crystal & symmetry & functional & width of the energy range where the principal components of Re ε differ in sign [eV] & average imaginary part of the interband relative permittivity (800–2500 nm) \\
\hline
PbZnCa & P6₃mc, hexagonal & r2SCAN & 0.00 & 14 \\
La2AgAl4Si3 & P-4m2 & r2SCAN & 0.00 & 53 \\
TiNbMo & I4mm & r2SCAN & 0.00 & 47 \\
Ca2BiAs & P4/mmm & r²SCAN+rVV10 & 1.78 & 2.3 \\